Relaxed structures from a DFT study of these cases:
- bis(cyclopentadienyl)dihydridomolybdenum adsorbed on a full inhibitor layer of butanethiol (bound by BuSH → C4H9S* + ½ H2; 6.1 per nm²) on bare W(110)
- the reaction MoCp2H2 → C10H11Mo* + H* (by C-H scission; MoCp2H2 = bis(cyclopentadienyl)dihydridomolybdenum) at a full inhibitor layer of butanethiol (bound by BuSH → C4H9S* + ½ H2; 6.1 per nm²) on bare W(110)
- the reaction [C4H9S]* + MoCp2H2 → H* + [C4H9S]MoH(C5H5)2 (MoCp2H2 = bis(cyclopentadienyl)dihydridomolybdenum) at a full inhibitor layer of butanethiol (bound by BuSH → C4H9S* + ½ H2; 6.1 per nm²) on bare W(110)
- the reaction MoCp2H2 → MoH(C5H5)2* + H* (MoCp2H2 = bis(cyclopentadienyl)dihydridomolybdenum) at a full inhibitor layer of butanethiol (bound by BuSH → C4H9S* + ½ H2; 6.1 per nm²) on bare W(110)
- bis(cyclopentadienyl)dihydridomolybdenum adsorbed on a full inhibitor layer of butanethiol (bound by BuSH → C4H9S* + ½ H2; 6.1 per nm²), less one molecule per cell, on bare W(110)
- the reaction MoCp2H2 → C10H11Mo* + H* (by C-H scission; MoCp2H2 = bis(cyclopentadienyl)dihydridomolybdenum) at a full inhibitor layer of butanethiol (bound by BuSH → C4H9S* + ½ H2; 6.1 per nm²), less one molecule per cell, on bare W(110)
- the reaction MoCp2H2 → MoH(C5H5)2* + H* (MoCp2H2 = bis(cyclopentadienyl)dihydridomolybdenum) at a full inhibitor layer of butanethiol (bound by BuSH → C4H9S* + ½ H2; 6.1 per nm²), less one molecule per cell, on bare W(110)
- the reaction [C4H9S]* + MoCp2H2 → H* + [C4H9S]MoH(C5H5)2 (MoCp2H2 = bis(cyclopentadienyl)dihydridomolybdenum) at a full inhibitor layer of butanethiol (bound by BuSH → C4H9S* + ½ H2; 6.1 per nm²), less one molecule per cell, on bare W(110)

They can include metastable forms and reference structures, such as a clean host or a free molecule. Learned potentials proposed many of the starting structures, and made any amorphous part.

A slab (C42H84MoS8W84), relaxed in r2SCAN+rVV10 with the first 42 atoms held:
219
Lattice="12.9382 0 0 -5.9863 11.47 0 0 0 32.5" pbc="T T F"
W 3.862 0.273 6
W 11.586 0.819 6
W 6.373 1.365 6
W 1.159 1.912 6
W 8.883 2.458 6
W 3.669 3.004 6
W -1.545 3.55 6
W 6.179 4.096 6
W 0.965 4.643 6
W 8.69 5.189 6
W 3.476 5.735 6
W -1.738 6.281 6
W 5.986 6.827 6
W 0.772 7.374 6
W 8.497 7.92 6
W 3.283 8.466 6
W -1.931 9.012 6
W 5.793 9.558 6
W 0.579 10.104 6
W -4.635 10.651 6
W 3.09 11.197 6
W 0 0 8.235
W 7.724 0.546 8.235
W 2.51 1.092 8.235
W 10.235 1.639 8.235
W 5.021 2.185 8.235
W -0.193 2.731 8.235
W 7.531 3.277 8.235
W 2.317 3.823 8.235
W 10.042 4.37 8.235
W 4.828 4.916 8.235
W -0.386 5.462 8.235
W 7.338 6.008 8.235
W 2.124 6.554 8.235
W -3.09 7.101 8.235
W 4.635 7.647 8.235
W -0.579 8.193 8.235
W 7.145 8.739 8.235
W 1.931 9.285 8.235
W -3.283 9.832 8.235
W 4.441 10.378 8.235
W -0.772 10.924 8.235
W 3.278 8.457 10.449
W 3.858 0.275 10.455
W 11.584 0.815 10.482
W 6.376 1.357 10.46
W 1.168 1.913 10.488
W 8.882 2.465 10.464
W 3.682 3.004 10.461
W -1.548 3.559 10.489
W 6.171 4.101 10.461
W 0.957 4.63 10.484
W 8.694 5.186 10.455
W 3.465 5.727 10.496
W -1.744 6.293 10.461
W 5.982 6.825 10.464
W 0.771 7.361 10.496
W 8.487 7.919 10.459
W -1.923 9.007 10.461
W 5.8 9.566 10.484
W 0.579 10.1 10.465
W -4.627 10.653 10.464
W 3.093 11.206 10.485
W 7.711 0.554 12.614
W 2.515 1.084 12.622
W 5.017 2.172 12.65
W -0.224 2.68 12.605
W 7.513 3.269 12.644
W 10.032 4.371 12.62
W 7.338 5.994 12.647
W 2.162 6.617 12.613
W -3.099 7.091 12.649
W -0.566 8.197 12.649
W 7.157 8.731 12.615
W -3.283 9.813 12.644
W 4.409 10.325 12.617
W -0.784 10.918 12.648
W 4.825 4.929 12.65
W 4.632 7.625 12.686
W 1.914 9.273 12.687
W 10.21 1.632 12.769
W 2.335 3.805 12.776
W -0.411 5.47 12.777
W 6.955 11.445 12.767
S 0.57 3.988 14.425
S 11.172 0.132 14.486
S 9.061 3.132 14.545
S 4.136 3.471 14.535
S -1.543 6.915 14.535
S 6.373 7.263 14.486
S 0.796 10.642 14.485
S -4.116 11.123 14.548
H 6.66 1.233 15.718
H 8.275 8.108 15.687
H 3.813 0.39 15.771
H 5.907 4.541 15.785
H 8.897 5.215 15.754
H -1.435 8.989 15.767
H 4.612 8.967 15.828
C 7.208 0.308 15.921
H 8.277 0.523 15.857
H 2.488 1.555 15.947
H 10.508 4.503 15.941
C 7.207 8.141 15.922
H 6.883 9.184 15.895
H 3.131 9.86 15.866
C 2.745 0.493 15.984
C 9.437 4.29 15.976
C 4.851 4.38 16.02
C -1.08 7.983 16.012
H 4.344 5.347 16.055
H 0.013 7.994 16.05
C 4.875 11.056 16.245
C 0.577 3.93 16.277
H 0.243 1.811 16.38
C 4.097 9.766 16.37
H -1.213 2.767 16.51
H 1.634 3.929 16.556
H 0.128 4.875 16.599
H 10.349 0.431 16.713
H 5.874 10.98 16.685
C -0.164 2.725 16.824
H 5.116 2.573 17.147
H -2.798 7.354 17.13
H 7.271 6.442 17.23
C 6.86 7.459 17.228
H -3.455 10.23 17.226
C 0.835 11.129 17.233
H 9.454 2.642 17.35
H 7.927 3.489 17.27
C 4.653 3.56 17.279
C 9.013 3.644 17.28
H 5.774 7.345 17.309
C -1.713 7.434 17.274
H 1.277 10.13 17.295
H -0.251 10.979 17.256
C -3.662 11.306 17.282
H 3.583 3.367 17.428
H -1.364 6.409 17.448
H 3.62 7.252 17.41
H -4.749 11.394 17.399
H 2.118 8.147 17.558
C 3.899 9.364 17.828
C 3.13 8.058 17.964
C -0.065 2.682 18.348
H -1.789 9.308 18.322
H 4.873 9.269 18.318
H 4.096 0.308 18.413
C 7.258 0.48 18.44
H 8.342 0.641 18.393
H 6.814 1.479 18.379
H 6.286 4.446 18.366
H 9.01 5.472 18.419
C 7.379 8.227 18.439
H 8.466 8.319 18.366
H 6.998 9.255 18.405
H 3.374 10.161 18.366
C 3.011 0.435 18.506
H 2.844 1.516 18.519
C 5.223 4.233 18.526
C 9.421 4.46 18.503
H 10.51 4.581 18.504
C -1.421 8.293 18.504
H 0.986 2.569 18.638
H -0.337 8.393 18.628
H 12.379 0.584 18.662
H 10.993 1.667 18.72
H 4.742 5.207 18.668
H -0.377 3.644 18.767
C 12.048 1.573 18.986
H 3.048 7.752 19.007
H 0.227 6.123 19.058
H 2.356 4.526 19.164
H 5.524 2.401 19.66
H -3.128 7.643 19.682
C 5.055 3.38 19.78
C 8.982 3.832 19.82
C 1.005 6.172 19.801
H 7.378 6.554 19.823
C 6.987 7.573 19.757
C -2.046 7.736 19.779
H -3.31 10.212 19.825
H 1.388 10.305 19.846
H -0.171 11.128 19.841
C -3.463 11.293 19.812
C 0.908 11.285 19.762
H 1.452 -0.001 19.948
H 9.406 2.831 19.938
H 7.894 3.732 19.867
C 2.124 5.306 19.87
H 5.899 7.512 19.85
H 4 3.204 20.006
H -1.66 6.745 20.027
H -0.818 1.61 20.075
H 7.209 0.418 20.617
H 7.368 8.133 20.614
H -1.852 8.386 20.637
H 3.047 0.244 20.674
H 5.511 3.857 20.651
H 9.306 4.433 20.672
H -0.428 4.65 20.89
C 1.079 7.099 20.869
C 2.906 5.717 20.999
H 0.36 7.871 21.082
H 1.353 2.03 21.305
H 3.843 5.285 21.307
C 2.255 6.829 21.624
Mo 0.956 4.969 21.798
C 1.155 2.726 22.104
H -1.073 2.735 22.238
H -0.222 5.964 22.474
H 2.609 7.395 22.47
C -0.124 3.074 22.62
H 3.197 3.341 22.789
C 2.127 3.418 22.899
C 0.05 3.965 23.705
C 1.439 4.194 23.889
H -0.742 4.414 24.281
H 1.885 4.801 24.66

A slab (C42H84MoS8W84), relaxed in r2SCAN+rVV10 with the first 42 atoms held:
219
Lattice="12.9382 0 0 -5.9863 11.47 0 0 0 32.5" pbc="T T F"
W 3.862 0.273 6
W 11.586 0.819 6
W 6.373 1.365 6
W 1.159 1.912 6
W 8.883 2.458 6
W 3.669 3.004 6
W -1.545 3.55 6
W 6.179 4.096 6
W 0.965 4.643 6
W 8.69 5.189 6
W 3.476 5.735 6
W -1.738 6.281 6
W 5.986 6.827 6
W 0.772 7.374 6
W 8.497 7.92 6
W 3.283 8.466 6
W -1.931 9.012 6
W 5.793 9.558 6
W 0.579 10.104 6
W -4.635 10.651 6
W 3.09 11.197 6
W 0 0 8.235
W 7.724 0.546 8.235
W 2.51 1.092 8.235
W 10.235 1.639 8.235
W 5.021 2.185 8.235
W -0.193 2.731 8.235
W 7.531 3.277 8.235
W 2.317 3.823 8.235
W 10.042 4.37 8.235
W 4.828 4.916 8.235
W -0.386 5.462 8.235
W 7.338 6.008 8.235
W 2.124 6.554 8.235
W -3.09 7.101 8.235
W 4.635 7.647 8.235
W -0.579 8.193 8.235
W 7.145 8.739 8.235
W 1.931 9.285 8.235
W -3.283 9.832 8.235
W 4.441 10.378 8.235
W -0.772 10.924 8.235
W 3.69 2.983 10.437
W -1.761 6.288 10.439
W 3.857 0.264 10.454
W 11.592 0.818 10.5
W 6.379 1.351 10.459
W 1.158 1.917 10.465
W 8.877 2.453 10.469
W -1.552 3.559 10.502
W 6.18 4.092 10.452
W 0.973 4.646 10.471
W 8.684 5.187 10.464
W 3.474 5.725 10.464
W 5.994 6.818 10.463
W 0.771 7.365 10.497
W 8.475 7.925 10.463
W 3.272 8.473 10.489
W -1.933 9.01 10.45
W 5.78 9.558 10.5
W 0.586 10.097 10.482
W -4.64 10.629 10.467
W 3.1 11.204 10.498
W 7.725 0.544 12.643
W 2.533 1.076 12.648
W 7.514 3.269 12.63
W 2.353 3.729 12.584
W 10 4.386 12.638
W -3.107 7.102 12.617
W 4.638 7.58 12.646
W -0.62 8.205 12.617
W -3.3 9.836 12.649
W -0.767 10.914 12.638
W 6.922 11.461 12.616
W 10.208 1.651 12.75
W 5.01 2.177 12.659
W -0.141 2.826 12.674
W 4.864 4.869 12.652
W -0.508 5.474 12.705
W 7.321 6.016 12.675
W 2.095 6.541 12.725
W 7.122 8.744 12.744
W 1.919 9.273 12.755
W 4.394 10.308 12.792
H 3.857 6.249 13.68
H 1.229 7.886 13.828
S 1.192 4.883 14.34
S 12.111 1.461 14.429
S 9.02 2.967 14.531
S -1.581 6.96 14.528
S 0.758 10.759 14.52
H 4.262 11.42 14.495
S -3.81 11.162 14.649
S 4.527 3.478 14.699
S 6.883 7.297 14.754
Mo 4.792 8.527 15.066
C 4.576 10.597 15.22
H 6.843 10.535 15.352
H 9.595 5.137 15.53
H 3.641 6.328 15.503
H 9.059 7.293 15.743
H 6.667 3.164 15.79
H 10.845 3.907 15.804
C 9.773 4.107 15.844
H -1.793 8.987 15.781
C 5.886 10.292 15.778
H -1.673 11.404 15.797
H 6.24 1.151 15.915
H -0.131 8.397 15.854
C 3.29 0.212 16.05
H 7.97 0.777 16.017
C -1.175 8.106 15.971
C 6.965 0.351 16.057
H 3.227 1.304 16.072
C 5.775 3.726 16.062
H -0.284 4.473 16.13
H 6.032 4.787 16.054
C 0.711 4.924 16.123
C 8.121 7.725 16.087
H 8.223 8.812 16.063
H 2.566 10.141 16.068
H 0.539 0.811 16.204
C -0.178 1.63 16.16
H 0.379 2.557 16.156
C 3.624 10.133 16.198
H 0.608 5.99 16.307
C 3.642 6.927 16.415
H 1.619 7.874 16.356
H 1.947 3.304 16.89
C 2.4 7.434 16.96
H 10.932 0.884 17.055
C 5.689 9.71 17.06
C 9.151 3.798 17.191
H 8.107 4.104 17.158
C 1.637 4.32 17.154
H 2.54 4.921 17.227
H 1.163 10.012 17.229
C 11.759 1.557 17.296
H 4.983 2.196 17.345
H -0.986 6.458 17.339
C -1.462 7.44 17.301
C 4.323 9.639 17.317
C 0.737 11.014 17.321
H -4.296 11.073 17.346
C -3.2 11.062 17.344
H 9.146 2.714 17.361
C 5.173 3.274 17.387
C 7.648 7.223 17.441
H -2.532 7.253 17.368
H -2.924 10.004 17.376
H 11.323 2.54 17.465
H 4.2 3.75 17.522
H 5.319 5.937 17.505
H 7.83 6.147 17.529
H 6.567 7.343 17.479
H -0.336 10.858 17.452
C 4.385 6.46 17.56
H 6.466 9.381 17.725
H 9.792 5.575 18.218
H 3.873 9.179 18.182
H -2.022 4.259 18.346
C 2.437 7.333 18.332
H 0.05 8.536 18.341
H 12.735 0.032 18.436
H 8.392 0.367 18.379
H -0.001 3.708 18.41
C 9.848 4.496 18.359
H 2.975 1.365 18.522
H 7.003 3.08 18.5
C 0.889 4.339 18.488
C -0.991 8.257 18.502
H -4.712 9.028 18.473
C 7.321 0.208 18.556
C 3.268 0.312 18.599
H 4.362 0.318 18.633
C -0.492 1.076 18.574
C 6.041 3.579 18.604
H 6.264 4.65 18.638
H 0.53 5.359 18.648
H -1.544 9.198 18.551
H 6.88 1.197 18.683
H 0.439 1.631 18.724
C 3.683 6.733 18.709
C 8.208 7.951 18.664
H -3.691 7.679 18.846
H 1.683 7.666 19.031
H 2.141 2.923 19.568
H 10.616 0.681 19.661
C 1.717 3.922 19.691
C 9.26 4.139 19.719
H 4.009 6.535 19.722
H 1.62 9.888 19.749
C 11.565 1.205 19.806
H 8.253 4.54 19.832
H 2.541 4.62 19.838
H -0.542 6.598 19.833
C -1.115 7.527 19.834
H 6.35 8.007 19.782
C 1.139 10.866 19.829
H 5.17 2.096 19.935
H 9.198 3.056 19.855
C 5.403 3.165 19.923
C 7.382 7.673 19.914
H -4.352 11.188 19.901
C -3.26 11.186 19.891
H 11.34 2.252 20.019
H -2.933 10.15 20.021
H 0.077 10.697 20.032
H 4.472 3.706 20.094
H 7.348 6.603 20.134
H -2.151 7.269 20.068
H 9.872 4.545 20.527
H 1.11 3.913 20.6
H 12.05 0.782 20.688
H -0.739 8.147 20.651
H 1.564 11.38 20.694
H 3.069 0.283 20.76
H 6.071 3.367 20.763
H 7.798 8.179 20.788

A slab (C32H72S8W84), relaxed in r2SCAN+rVV10 with the first 42 atoms held:
196
Lattice="12.9382 0 0 -5.9863 11.47 0 0 0 27.5" pbc="T T F"
W 3.862 0.273 6
W 11.586 0.819 6
W 6.373 1.365 6
W 1.159 1.912 6
W 8.883 2.458 6
W 3.669 3.004 6
W -1.545 3.55 6
W 6.179 4.096 6
W 0.965 4.643 6
W 8.69 5.189 6
W 3.476 5.735 6
W -1.738 6.281 6
W 5.986 6.827 6
W 0.772 7.374 6
W 8.497 7.92 6
W 3.283 8.466 6
W -1.931 9.012 6
W 5.793 9.558 6
W 0.579 10.104 6
W -4.635 10.651 6
W 3.09 11.197 6
W 0 0 8.235
W 7.724 0.546 8.235
W 2.51 1.092 8.235
W 10.235 1.639 8.235
W 5.021 2.185 8.235
W -0.193 2.731 8.235
W 7.531 3.277 8.235
W 2.317 3.823 8.235
W 10.042 4.37 8.235
W 4.828 4.916 8.235
W -0.386 5.462 8.235
W 7.338 6.008 8.235
W 2.124 6.554 8.235
W -3.09 7.101 8.235
W 4.635 7.647 8.235
W -0.579 8.193 8.235
W 7.145 8.739 8.235
W 1.931 9.285 8.235
W -3.283 9.832 8.235
W 4.441 10.378 8.235
W -0.772 10.924 8.235
W -1.54 3.558 10.45
W 3.868 0.279 10.478
W 11.581 0.813 10.453
W 6.381 1.362 10.492
W 1.17 1.921 10.479
W 8.881 2.458 10.484
W 3.68 3.01 10.466
W 6.165 4.087 10.477
W 0.954 4.639 10.47
W 8.681 5.192 10.481
W 3.467 5.73 10.488
W -1.745 6.288 10.471
W 5.989 6.829 10.472
W 0.773 7.367 10.466
W 8.498 7.928 10.455
W 3.269 8.466 10.452
W -1.925 8.995 10.462
W 5.793 9.544 10.471
W 0.586 10.108 10.48
W -4.636 10.643 10.469
W 3.103 11.197 10.459
W 2.514 1.087 12.607
W 10.27 1.657 12.623
W -0.234 2.668 12.63
W 4.832 4.937 12.645
W -0.381 5.457 12.624
W 7.337 6.026 12.617
W 2.144 6.61 12.61
W 1.904 9.245 12.611
W -3.294 9.819 12.649
W 4.431 10.371 12.648
W 7.739 0.547 12.714
W 5.024 2.175 12.745
W 7.549 3.31 12.68
W 10.037 4.361 12.681
W -3.077 7.091 12.668
W 4.616 7.641 12.69
W -0.568 8.203 12.724
W 7.145 8.735 12.664
W -0.786 10.853 12.655
W 6.947 11.453 12.652
W 2.308 3.81 12.759
S 0.513 4.072 14.42
S 6.084 0.62 14.488
S 4.035 3.634 14.537
S -4.354 11.083 14.469
S 9.697 0.228 14.557
S 6.095 7.632 14.619
S 8.861 3.637 14.732
S -1.766 7.296 14.724
H 2.259 1.66 15.657
H 10.837 2.043 15.705
H 7.66 5.547 15.69
H -2.013 9.502 15.737
H 1.889 10.125 15.686
H 11.711 0.492 15.832
H 0.312 9.375 15.798
H 6.467 9.741 15.785
H 3.402 0.337 15.922
C 2.343 0.602 15.905
C 10.737 0.979 15.928
H 5.495 5.054 15.86
H 9.409 5.635 15.95
H -3.471 8.508 15.914
C 4.501 4.645 16.047
C 8.541 4.971 15.984
C -2.379 8.506 16
C 5.861 8.862 16.016
H 4.806 9.141 15.974
H 3.782 5.471 16.062
C 6.315 0.007 16.242
C 0.598 3.65 16.226
H 0.242 2.622 16.314
C 0.968 10.107 16.282
H 1.667 3.679 16.452
H 5.328 0.025 16.712
H 6.944 0.77 16.71
H 0.048 5.637 16.828
H -1.247 4.468 16.967
H 0.565 0.481 17.098
C -0.168 4.602 17.114
C 1.628 0.228 17.186
H 9.053 1.153 17.232
H 5.198 2.991 17.224
H 1.379 7.544 17.223
H 2.94 8.346 17.16
C 10.068 0.737 17.261
H 3.475 3.263 17.327
C 4.439 3.78 17.288
C 8.391 4.32 17.35
H 7.322 7.977 17.303
C 6.253 8.224 17.331
H -4.318 10.611 17.311
H 7.486 3.699 17.366
H 5.722 7.27 17.445
C -1.929 8.056 17.378
H -0.835 8.061 17.428
H 3.974 11.129 17.428
H 9.229 3.63 17.507
H -2.227 7.013 17.53
C 1.997 8.303 17.713
C 1.303 9.661 17.704
H 1.945 10.409 18.182
H 2.058 1.993 18.334
H 10.888 2.447 18.271
H 0.387 9.621 18.305
H -2.216 9.966 18.32
H 3.302 0.768 18.429
C 2.215 0.913 18.417
H 11.859 1 18.419
C 10.827 1.364 18.424
H 7.502 5.994 18.377
H -3.603 8.9 18.412
H 6.451 10.078 18.409
C 8.352 5.319 18.502
H 9.244 5.954 18.455
C -2.509 8.923 18.489
C 5.963 9.106 18.541
C 0.214 4.368 18.575
C 4.628 4.579 18.575
H 5.615 5.051 18.566
H 3.898 5.397 18.599
H 4.887 9.307 18.588
H 1.291 4.543 18.686
H 2.213 7.964 18.729
H 0.048 3.316 18.833
H -0.358 6.316 19.311
H -1.628 5.103 19.446
C -0.55 5.266 19.534
C 1.615 0.411 19.725
H 0.542 0.612 19.773
C 10.181 1.064 19.77
H 9.147 1.419 19.792
H 5.17 2.869 19.794
C 4.476 3.713 19.819
H 7.5 8.274 19.83
C 6.424 8.469 19.847
H -4.236 10.803 19.83
H 3.466 3.304 19.89
H 7.394 4.004 19.938
C 8.281 4.639 19.862
C -2.097 8.497 19.892
H 9.153 4 20.026
H 5.921 7.512 20.013
H -1.011 8.523 20.011
H 4.179 11.457 19.961
H -2.428 7.478 20.106
H 2.081 0.894 20.587
H 10.716 1.543 20.592
H -0.267 5.084 20.572
H -2.529 9.155 20.649
H 4.673 4.281 20.73
H 8.241 5.367 20.675
H 6.216 9.112 20.704

A slab (C42H84MoS8W84), relaxed in r2SCAN+rVV10 with the first 42 atoms held:
219
Lattice="12.9382 0 0 -5.9863 11.47 0 0 0 32.5" pbc="T T F"
W 3.862 0.273 6
W 11.586 0.819 6
W 6.373 1.365 6
W 1.159 1.912 6
W 8.883 2.458 6
W 3.669 3.004 6
W -1.545 3.55 6
W 6.179 4.096 6
W 0.965 4.643 6
W 8.69 5.189 6
W 3.476 5.735 6
W -1.738 6.281 6
W 5.986 6.827 6
W 0.772 7.374 6
W 8.497 7.92 6
W 3.283 8.466 6
W -1.931 9.012 6
W 5.793 9.558 6
W 0.579 10.104 6
W -4.635 10.651 6
W 3.09 11.197 6
W 0 0 8.235
W 7.724 0.546 8.235
W 2.51 1.092 8.235
W 10.235 1.639 8.235
W 5.021 2.185 8.235
W -0.193 2.731 8.235
W 7.531 3.277 8.235
W 2.317 3.823 8.235
W 10.042 4.37 8.235
W 4.828 4.916 8.235
W -0.386 5.462 8.235
W 7.338 6.008 8.235
W 2.124 6.554 8.235
W -3.09 7.101 8.235
W 4.635 7.647 8.235
W -0.579 8.193 8.235
W 7.145 8.739 8.235
W 1.931 9.285 8.235
W -3.283 9.832 8.235
W 4.441 10.378 8.235
W -0.772 10.924 8.235
W 8.856 2.473 10.439
W -4.609 10.638 10.434
W 3.105 11.187 10.44
W 3.885 0.287 10.483
W 11.585 0.819 10.454
W 6.38 1.371 10.468
W 1.168 1.909 10.501
W 3.673 3.018 10.456
W -1.539 3.546 10.464
W 6.158 4.087 10.485
W 0.95 4.63 10.495
W 8.685 5.185 10.46
W 3.479 5.75 10.505
W -1.745 6.284 10.455
W 5.983 6.828 10.474
W 0.768 7.369 10.469
W 8.489 7.919 10.461
W 3.279 8.471 10.493
W -1.917 9 10.464
W 5.795 9.547 10.509
W 0.579 10.098 10.475
W 7.747 0.541 12.59
W 2.551 1.099 12.632
W 10.185 1.659 12.576
W 10.032 4.399 12.649
W 4.819 4.931 12.64
W -0.404 5.439 12.64
W 7.313 6.012 12.635
W 2.098 6.576 12.624
W -3.093 7.093 12.647
W 7.181 8.725 12.616
W -3.287 9.826 12.639
W -0.797 10.85 12.649
W -0.244 2.644 12.679
W 7.58 3.326 12.692
W 2.298 3.783 12.75
W -0.595 8.198 12.701
W 1.917 9.28 12.668
W 4.5 10.417 12.686
W -5.891 11.399 12.709
W 5.037 2.183 12.772
W 4.54 7.732 12.949
H 4.644 9.231 14.052
S 11.402 0.611 14.333
S 6.213 0.731 14.399
S 0.486 4.052 14.441
S 6.347 7.214 14.529
C 3.016 7.758 14.507
S -4.114 11.138 14.544
S 4.109 3.614 14.575
S 9.008 3.514 14.716
S -1.851 7.318 14.699
H 2.608 5.619 15.063
C 2.27 6.641 15.089
C 2.318 8.93 15.089
H 2.695 9.947 15.09
H 7.579 9.139 15.487
H 2.73 1.684 15.686
C 1.063 7.079 15.737
C 1.09 8.499 15.719
H 8.006 5.456 15.813
C 6.786 8.478 15.841
H -1.777 9.48 15.828
H 3.765 0.262 15.883
C 2.736 0.623 15.939
H 5.996 4.275 15.906
H 4.759 5.552 15.914
H 5.852 9.04 15.921
C 4.932 4.482 16.04
H 0.223 6.455 15.98
C -2.3 8.542 16.038
H -3.371 8.73 15.957
H 0.303 9.166 16.028
C 6.328 1.338 16.136
H 7.168 2.034 16.088
C 8.814 4.774 16.078
H 9.751 5.337 16.087
C 11.597 0.582 16.177
C 0.754 3.745 16.249
H 5.41 1.901 16.272
H 1.042 2.694 16.317
H 9.511 1.006 16.384
H 12.085 1.532 16.402
H 6.31 11.237 16.365
H 1.625 4.355 16.489
C 10.282 0.435 16.916
H 4.289 7.701 16.91
H 3.991 10.853 16.897
H -1.282 3.52 16.97
H -0.637 5.137 17.141
H 8.162 7.453 17.148
Mo 2.598 7.74 17.127
H 1.409 11.188 17.095
C -0.37 4.078 17.211
C 7.125 7.803 17.155
C 2.094 0.315 17.275
C 6.501 0.328 17.251
H 1.055 0.657 17.28
H 2.887 6.119 17.312
H 6.491 6.919 17.282
H -0.344 11.113 17.266
H 4.457 2.902 17.427
H 9.265 3.193 17.446
H 7.575 3.611 17.388
C 4.378 3.987 17.357
C 8.579 4.044 17.39
H 3.309 4.211 17.41
H -0.866 7.75 17.436
C -1.94 7.949 17.392
H -3.925 10.701 17.401
H -2.431 6.974 17.492
H 5.842 9.104 18.222
H 7.495 9.648 18.213
H 10.667 2.02 18.296
C 6.873 8.754 18.317
H 3.892 0.688 18.39
C 10.387 0.964 18.351
H 2.775 2.035 18.37
H 0.506 9.379 18.404
C 2.829 0.946 18.454
H 5.797 1.874 18.545
H 6.136 4.49 18.493
H 4.882 5.707 18.518
H -3.427 9.016 18.494
H -1.875 9.814 18.472
C 6.578 1.111 18.57
H 7.517 1.668 18.588
C 0.127 3.757 18.624
C 5.055 4.628 18.563
C 8.757 4.902 18.638
H 9.775 5.302 18.646
H 8.092 5.766 18.59
C -2.353 8.831 18.565
H 0.327 2.681 18.693
C 1.36 8.784 18.674
H 3.029 10.281 18.724
H 12.369 0.199 18.81
H 9.395 0.947 18.814
H 1.097 4.252 18.761
C 2.697 9.265 18.845
H 0.492 6.731 18.974
C 1.345 7.388 18.979
C 11.377 0.252 19.261
C 3.489 8.17 19.273
C 2.667 7.027 19.358
H 4.543 8.194 19.486
H 5.08 10.699 19.482
H -1.766 3.647 19.678
C -0.813 4.172 19.744
H -1.029 5.243 19.709
H 2.983 6.046 19.664
C 7.098 8.131 19.688
C 2.283 0.52 19.811
H 6.492 7.229 19.817
H 8.14 7.836 19.828
C 6.426 0.315 19.86
H 1.254 0.858 19.949
H 3.459 4.069 19.936
C 4.552 4.054 19.884
C 8.496 4.138 19.932
C -2.041 8.232 19.93
H -3.697 10.903 19.92
H -0.483 11.196 19.861
H 4.852 3.011 20.008
H 9.11 3.235 19.995
H 7.454 3.82 20.005
H -2.485 7.237 20.028
H 1.267 11.098 20.028
H -0.966 8.134 20.093
H 11.472 0.781 20.212
H 6.842 8.828 20.491
H 2.88 0.941 20.624
H 6.382 0.993 20.715
H -0.38 3.953 20.722
H 4.937 4.613 20.74
H -2.441 8.851 20.736
H 8.717 4.752 20.808
